Simulation summary

| Compound | Symmetry | Theory | Result |
|---|---|---|---|
| Np₂ClF₆ | Immm | r²SCAN+U | optical dielectric constant (real part, 633 nm) 3.0; ε″(633 nm) 0.06 |
| FeTi₃C | Cmcm | r²SCAN | cell volume per atom 13 Å^3/atom |